formula	space group	system	functional	remark	result
ScPd2Ga4	R-3m	-	DFT (PBEsol)	-	bulk modulus B 115 GPa
PbCoSc2	P4/mmm	-	DFT (PBEsol)	doubtful	magnetic moment 0.12 Bohr magnetons per atom
chalcopyrite copper gallium telluride	-	+3% uniaxial strain along [100], other dimensions held	optB88-vdW	doubtful: the gap is so narrow that the bands may be inverted	electron band mass 0.03 m_e
Pb3MoO6	C2/m	-	HSE06 hybrid DFT	-	formation energy -1.40 eV/atom